First-principles data

r2SCAN+rVV10 gives TiN(001)/MgAl2O4(001) (spinel structure) an interfacial distance of 2.08 Å.